| Crystal | Symmetry | System | Functional | Lowest zone-center optical phonon frequency (negative if imaginary) [1/cm] |
|---|---|---|---|---|
| In3NbTe2 | I4/mmm | on the lattice of In3SbTe2 | r2SCAN | -78.44 |